formula  system  functional  remark  result
clean Si(001)-(2×1)  reaction AsH3(g) → AsH2* + H* (dissociative adsorption) at neighbouring atoms of two dimers in one row (bare Ge and bare Ge), 2.36 nm² supercell  r2SCAN+rVV10  a state with two lone dangling bonds may have a lower, spin-polarized form  zero-point correction to the reaction energy (from the separated reactants to the product) 0.05 eV
Si(001)-(2×1):F  reaction H(g) + F* → HF(g) (abstraction by a radical) at a surface Si atom, 2.36 nm² supercell  r2SCAN+rVV10  -  zero-point correction to the reaction energy (from the separated reactants to the separated products) 0.18 eV